1. Mo(C2H4)F4* → MoF4* + C2H4* on Mo(110): harmonic transition-state theory on RPBE//rev-vdW-DF2 (remark: the saddle has no imaginary mode on a rigid slab) log₁₀ of the forward rate constant kf (s⁻¹) at 200 °C 4.0, log₁₀ of the forward rate constant kf (s⁻¹) at 300 °C 5.6, log₁₀ of the forward rate constant kf (s⁻¹) at 400 °C 6.7, log10 of the backward rate constant in site⁻¹ s⁻¹ at 300 °C and unit coverages 1.0
2. low-density a-InGaZnO4 (ρ = 5.24 g/cm³), O atom (bonded to 2 In and 1 Ga; 3.69 Å from the defect) at interstitial H (charge -1; as a hydroxyl; nearest metals Zn at 2.5 Å, In at 2.5 Å, In at 2.6 Å, Zn at 2.6 Å and In at 3.6 Å): DFT-r2SCAN (remark: such values missed their lab check; a learned potential made the glass; metals trap two of the electrons, and in HSE06 such forms are almost never as stable as charge +1; includes a lasting rearrangement of the glass) C_Q(¹⁷O) 5.81 MHz, quadrupolar asymmetry parameter ηQ 0.59
3. alpha-quartz silicon dioxide (space group P3221, No. 154), O-O pair (O_i–O_i), charge 0, spin 1, about C1 symmetry, nucleus: O with 2 Si at 1.62 Å, 2.78 Å from the atom with the most spin: DFT-HSE06 ¹⁷O isotropic hyperfine coupling constant -1.59 MHz, uniaxial hyperfine constant b of the oxygen-17 nucleus (A∥ = a + 2b) -0.65 MHz, ¹⁷O quadrupole coupling constant -5.64 MHz, electric field gradient asymmetry parameter 0.20, Voronoi atomic spin population ρ 0.004 electrons, integrated p spin density inside the atomic PAW sphere 0.003 electrons
4. a Si vacancy near the interface of pseudomorphic Si0.5Ge0.5 on Si(001), 3.4 Å into the Si from interface 1, at a site bonded to 4 Si: DFT-r2SCAN (remark: one site in one model; the same calculation in HSE06 missed its lab check) effective correlation energy U (negative for negative-U behavior), charge state +1 0.12 eV
5. α-aluminium oxide, Al vacancy (V_Al), charge +2, spin 3/2, about C1 symmetry, nucleus: O with 4 Al at 1.86 to 1.98 Å, 2.3 Å from the atom with the most spin: r2SCAN on HSE06 geometries (remark: a lower, rearranged state exists; the state is in doubt) ¹⁷O quadrupole coupling constant 2.97 MHz, Voronoi atomic spin population ρ 0.132 electrons
6. 3C-SiC (space group F-43m), Cr on Si's site, charge +2, no free-carrier scattering, 1e20 defects/cm³: PBEsol (partly with r2SCAN force constants) + T-matrix and Boltzmann transport (remark: the same calculation in r2SCAN missed its lab check on dopants that give free carriers; the defect's scattering is probably a little low; may not be converged in the phonon mesh; from a small supercell, whose images affect the defect strongly) relative reduction in κph (300 K) 47 %, excess thermal resistivity at 300 K 1.8 m K/kW
7. anatase TiO2 with 1 Dy for Ti and 1 F for O in 8 formula units, lowest arrangement found, stress-free, space group Cm, the ideal anatase cell's axes a ≤ b, single domain at 0 K and fixed strain: DFT-PBEsol (remark: the same calculation in r2SCAN+rVV10 missed its lab check; the anatase cell is probably only metastable; the cell is polar, so this may be a frozen ferroelectric's response) large-signal permittivity along b over ±1 MV/cm 120, induced polarization ΔP along b at E = 1 MV/cm 10.56 μC cm⁻², energy-storage density W at E = 1 MV/cm (E ∥ b) 3.99 J/cm³
8. single Y atom on freestanding 1H-MoSe2 monolayer with one Se vacancy in the top Se layer: RPBE on r2SCAN+rVV10 geometries (remark: not checked against measurements) energy barrier for penetration through the sheet from above, measured from the landing site 4.97 eV, through-layer migration barrier for an atom landing on the lower face, relative to its landing site 2.03 eV
9. amorphous In-Zn-O with In:Zn = 1:1, Zn atom (neighbours O at 1.90, 1.98 and 2.00 Å; nearest metal Zn at 2.80 Å; 1.91 Å from the defect) at an O vacancy (charge +1; the missing O was bonded to 1 In and 2 Zn; nearest metals Zn at 1.7 Å, Zn at 1.9 Å, In at 2.4 Å, In at 3.4 Å and Zn at 3.6 Å): HSE06 on r2SCAN geometries (remark: not checked against measurements; a learned potential made the glass; it may ionize in a larger cell; the isotropic part lacks core polarization; this form is never the stable one in HSE06) Fermi contact term a_iso for ⁶⁷Zn 180 MHz, smallest-magnitude ⁶⁷Zn A-tensor principal component 170 MHz, ⁶⁷Zn hyperfine tensor eigenvalue of second-largest magnitude 173 MHz, ⁶⁷Zn hyperfine principal value (largest in magnitude) 198 MHz
10. solid Hf(C13H21)(Me)3 (C13H21 has SMILES CC(C)(C)c1cc[c-](C(C)(C)C)c1), molecular crystal, space group P21/c, 4 formula units per primitive cell: r2SCAN-D4//rev-vdW-DF2 (remark: the same calculation in rev-vdW-DF2 missed its lab check on differences between like compounds) static-lattice sublimation energy 84.2 kJ mol⁻¹, estimated sublimation enthalpy ΔH_sub at 298 K (static ΔE_sub − 2RT) 79.3 kJ mol⁻¹, D4 London dispersion contribution to the sublimation energy (no vibrations) 60.9 kJ mol⁻¹
11. B20 CoSi (space group P213), r2SCAN structure: PBEsol + Boltzmann transport with a constant relaxation time (remark: the same calculation in r2SCAN missed its lab check on Hall coefficients for a constant mean free path; may not be converged) normal Hall coefficient at 295 K (low field, negative for n-type conduction) -72.2 ×10⁻¹⁰ m³/C
12. hexagonal gallium(III) nitride, W in an interstitial position (W_i), charge +4, atom: Ga with 4 N at 1.84 to 2.14 Å, 1 W at 2.42 Å and 3 Ga at 2.59 to 2.70 Å, 2.4 Å from the defect: DFT-r2SCAN ground-state partial charge on gallium from Bader analysis 1.47 e, defect-induced change in the Bader charge on gallium -0.14 e
13. clean Ir(111), Si atom (bonded to 2 F, and to 2 Ir of the surface) of intact adsorbed SiF2, coverage 0.98 per nm²: PBEsol ΔSCF on r2SCAN+rVV10 geometries (remark: its lab check passed, but had no case like this) Si 2p3/2 binding energy (referenced to the Fermi level, calibrated to one measured line) 100.60 eV
14. rutile TiO2 with 1 Ge for Ti in 8 formula units, stress-free: HSE06 on r2SCAN+rVV10 geometries (remark: not checked against measurements) energy with respect to 0.875 rutile TiO2 + 0.125 rutile GeO2 30.7 meV per formula unit
15. cubic boron phosphide, W substitutional on B (W_B), charge +1, 2 unpaired electrons, no free-carrier scattering, 1e20 defects/cm³: HSE06 (partly with r2SCAN force constants) + T-matrix and Boltzmann transport (remark: the same calculation in r2SCAN missed its lab check on dopants that give free carriers; leaves out scattering by the defect's spin or reorientation; from a small supercell, whose images affect the defect strongly) average phonon-defect relaxation rate 1/τ at 1.5 THz, mass mismatch only 1.5 ns⁻¹, average phonon-defect relaxation rate 1/τ at 2 THz, mass mismatch only 6.4 ns⁻¹, average phonon-defect relaxation rate 1/τ at 3 THz, mass mismatch only 140 ns⁻¹, average phonon-defect relaxation rate 1/τ at 4 THz, mass mismatch only 690 ns⁻¹, average phonon-defect relaxation rate 1/τ at 6 THz, mass mismatch only 79 ns⁻¹, average phonon-defect relaxation rate 1/τ at 8 THz, mass mismatch only 70 ns⁻¹
16. bare amorphous HfO2, reaction Hf(NMe2)4 → Hf(NMe2)3* + NMe2* (dissociative adsorption), 1.19 nm² cell: r2SCAN+rVV10 (remark: this method missed its lab check on barriers; a higher saddle may lie on the way; one patch of a glass that a learned potential made; the saddle covers only a later part of the step; the saddle may be that of another motion) activation barrier (from the start of the path) 0.93 eV, transition-state energy relative to the separated reactants -3.05 eV, Ea (reverse) 0.11 eV
17. CHCCO adsorbed on the Cu(111) surface: rev-vdW-DF2 (remark: this method missed its lab check) formation energy E_f with respect to gaseous CH4, H2O and H2 5.72 eV
18. LaF3 (bulk) (space group P-3c1), etch reaction LaF3(s) + 2 N2H4(g) → LaF3(N2H4)2(g): r2SCAN+rVV10 ΔE_overall per atom removed 2.44 eV
19. (N2)_i in a-GaZnO (Ga:Zn = 1:2), at a site beside a void where it rests at charge 0 as an N2 molecule, with N bonded to no metal, and N bonded to Zn at 2.47 Å, Fermi level at the conduction band minimum, against N2 gas: HISS (remark: a learned potential made the glass; not checked against measurements; without dispersion; one site in one model) formation energy in charge state 0 0.83 eV
20. C (space group Fd-3m), W on C's site, neutral, 2 unpaired electrons: DFT-r2SCAN W–C interatomic distance (4 closest C neighbours) 1.87 Å, force constant k of the W–C stretch (4 nearest C atoms) 35.8 eV/Å²
21. hydrogenated amorphous silicon nitride (SiN:H) with 20% H (modelled as Si44N62H26), one triplet O2 molecule, at one cell's lowest site, centred 2.13 Å from the nearest atom of the undisturbed glass, closest contact O to H 2.15 Å: r2SCAN+rVV10 (remark: not checked against measurements; the glass is a bond-switching model; the search can miss sites where the gas takes an electron or reacts) solution energy (relative to the free gas, negative if bound) 0.15 eV, ZPE correction to the solution energy 0.04 eV
22. O vacancy with 2 of its neighboring O swapped for 2 N, near the a-HfO2/a-InGa3Zn2O8 interface, 0.7 Å into the amorphous InGa3Zn2O8 from interface 1: DFT-HSE06 (remark: one site in one model; a nearby site is lower; a lower state of another sort isn't counted; a lower structure may be missing; the defect moves or rebonds away from this site; includes a wider rearrangement of the stack; not checked against measurements) E_pass (N2 and O2 molecular references, < 0 if exothermic) at EF = E_midgap of amorphous InGa3Zn2O8 5.95 eV
23. clean NiAl(110) surface, surface Al atom (bonded to 6 Ni and Al, and to N of the adsorbate; 0.3 Å above the adsorbate-free surface's top heavy atom; one of 2 alike) beside intact adsorbed Sn(NMe2)4, coverage 1.08 per nm²: r2SCAN on r2SCAN+rVV10 geometries (remark: partly dissociated, with a bond stretched by over 18%) initial-state Bader charge of Al (no core hole) 1.80 e, atoms-in-molecules (AIM) charge on Al with the core vacancy present and its charge counted 0.49 e, highest minus lowest initial-state Al 2p3/2 core-level shift (CLS) among like atoms 0.12 eV
24. CH3C(O)O adsorbed on the Ru(10-11) surface: RPBE//rev-vdW-DF2 (remark: the same calculation in rev-vdW-DF2 missed its lab check) formation energy E_f with respect to gaseous CH4, H2O and H2 1.83 eV
25. W on the Ti sublattice at the (113) twin in C54 TiSi2, 2.79 solute atoms per nm², with a the shortest axis and c the longest: LAK + Landauer transport (remark: the same calculation in r2SCAN missed its lab check on pure metals' clean boundaries; the solute hardly binds there; the solute's site lies off the boundary plane; may not be converged) additional specific resistance due to the solute 0.37 fΩ m², area-specific resistance 2.03 fΩ m², mean electron reflection probability 55.1 %, conductance per area from the Landauer formula 0.2712 ×10¹⁵ S/m²
26. gaseous HfF4(AsH3), name: (arsine)tetrafluorohafnium: ωB97M-V without VV10//ωB97X-D3(BJ) (remark: not checked against measurements) α_iso (static, electronic) 10.1 Å³
27. dissociative electron attachment to gas-phase XeF2 giving XeF⁻ (a weakly bound complex of fragments) + F: ωB97M-V//ωB97X-D3(BJ) (remark: not checked against measurements) Eth (thermochemical, 0 K) -1.12 eV
28. diamond cubic Si (space group Fd-3m), Al on Si's site next to Au on Si's site, net spin 2 μB at charge 0 and 1 μB at charge -1: DFT-r2SCAN (remark: the spin is unsure; a lower electronic state was found; such energies were too low in their lab check) Eem for electron capture at q = 0 (vertical, if radiative) 0.27 eV, vertical absorption energy for exciting an electron from the defect at charge -1 to the conduction band 0.46 eV, vertical PL energy, valence band hole captured by the defect at q = -1 0.31 eV, vertical optical ionization energy, hole to the valence band, initial charge state 0 0.50 eV
29. amorphous In-Ga oxide (In:Ga = 1:5), O atom (bonded to 3 Ga at 1.88 to 1.95 Å) (the lower in coupling of 2 such), defect-free, quenched sample 2: DFT-r2SCAN (remark: such values missed their lab check; a learned potential made the glass) C_Q(¹⁷O) 4.26 MHz, quadrupolar asymmetry parameter ηQ 0.47
30. cation-codoped polar orthorhombic HfO2 containing Al (3.12% of cation sites) and Nb (3.12% of cation sites), stress-free, one quasi-random Hf30AlNbO64 cell, uniform polarization reversal with the polar and spacer layers swapping roles: r2SCAN+rVV10 (remark: this method missed its lab check; real films switch at far lower fields) theoretical intrinsic coercivity from the steepest slope of the polarization-reversal path, forward 12.8 MV/cm, backward intrinsic coercive field (maximum-slope estimate from the switching path) 12.7 MV/cm
31. germanium (Ge) (space group Fd-3m, No. 227), 90° Shockley partial dislocation, Burgers vector 1/6⟨112⟩, line along ⟨110⟩, glide plane (111), core structure: glide set, with the single-period reconstruction, dipole array with cores 20 Å apart: dielectric-dependent r2SCAN hybrid on r2SCAN geometries (remark: the same calculation in r2SCAN missed its lab check) E_core − E_core(lowest structure in r2SCAN) 0.048 eV/Å
32. anion dissociation (GaBr3(CO)⁻ → GaBr2(CO) + Br⁻, gas phase): ωB97M-V//ωB97X-D3(BJ) (remark: not checked against measurements) energy change on dissociation at 0 K 2.16 eV